First-principles data

When the reaction O-H* + O-Pd(hfac)* → (O)2Pd* + Hhfac (later ligand exchange; following O-H* + Pd(hfac)2 → O-Pd(hfac)* + Hhfac; the grafted Pd is bonded to one O and one OH of the surface) on a-SiO₂ surface with an areal OH density of 4.1 × 10¹⁴ cm⁻² (1.45 nm² cell) is calculated with HSE06-D3(BJ)//r2SCAN+rVV10 (remark: r2SCAN+rVV10 missed its lab check on barriers; may be largely strain; one patch of a glass that a learned potential made), the activation barrier (from the start of the path) is 1.45 eV and the reverse barrier (from the adsorbed products) is 0.08 eV.
When the decomposition of surface-bound SiHCl to surface-bound SiCl and hydrogen adatom on Rh(100) is calculated with rev-vdW-DF2 (remark: not checked against measurements), the reaction energy (each species adsorbed separately) is -1.23 eV.
When chlorine interstitial in low-density a-InGaZnO₄ with a density of 4.75 g cm⁻³ (at a site where it rests at charge -1 as a chloride ion, with Cl bonded to Zn at 2.36 Å, In at 2.50 Å, Fermi level at the conduction band minimum, against ½Cl2) is calculated with HSE (remark: a learned potential made the glass; not checked against measurements; one site in one model), the formation energy (charge -1) is -2.59 eV.
We ran r2SCAN+rVV10//rev-vdW-DF2 on Al(N(CH3)2)I adsorbed on Al-terminated D023-ZrAl3(110) (remark: the same calculation in rev-vdW-DF2 missed its lab check) and found that its formation energy (against Al(s), CH4(g), NH3(g), HI(g) and H2(g)) is -1.31 eV.
We ran RPBE ΔSCF on r2SCAN+rVV10 geometries on a Ta atom (in C12H29N3Ta; bonded to 3 N, and to N of the surface) of the adsorbed product of the step Ta(NtBu)(NEt2)3 → Ta(NtBu)(NEt2)2* + NEt2* on clean (100) surface of TiN (coverage 0.86 per nm²) (remark: its lab check passed, but had no case like this; its calibration, in a metal, may not carry over; the product may have lower forms; less sure for a transition metal in a compound) and found that its core-level Ta 4f7/2 binding energy (from the Fermi level, calibrated to one measured line) is 23.83 eV.
When Mn on Al's site in PtAl2 (Fm-3m) is calculated with PBEsol on r2SCAN geometries (remark: not checked against measurements), the solution energy (against bulk Mn and bulk Al) is 1.61 eV.
We ran r²SCAN on an O atom (neighbours Ga at 1.87 Å (which has 4 O), Ga at 1.89 Å (4 O), Ga at 2.03 Å (5 O), Zn at 2.49 Å (5 O)) in amorphous oxide of Ga and Zn in the atomic ratio 5:1 (defect-free, quenched sample 8) (remark: not checked against measurements; a learned potential made the glass) and found that its initial-state O 1s binding-energy shift (relative to its element's mean in the defect-free film) is 0.08 eV.
We ran r2SCAN+rVV10 on the reaction O-H* + O-SiH3* → (O)2SiH2* + H2 (later ligand exchange; following O-H* + SiH3(NiPr2) → O-SiH3* + HNiPr2; the grafted Si is bonded to two O of the surface) on hydroxylated monoclinic HfO2(-111), with 2.3 terminal OH and 2.3 bridging OH per nm² (1.31 nm² cell) (remark: this method missed its lab check on barriers; a higher saddle may lie on the way; the saddle covers only a later part of the step; the saddle covers only part of the step) and found that its reverse barrier (from the adsorbed products) is 0.15 eV.